DFT results

Calculations on KTcO(AsO4) (C2/c) with PBEsol with spin-orbit coupling in second variation yield a magnetocrystalline anisotropy constant K (PBEsol) of 2.28 MJ/m³, a MCA energy per magnetic site at the PBEsol level of 1.511 meV and an orbital contribution μ_L to the moment of the most magnetic atom in PBEsol of -0.063 Bohr magnetons.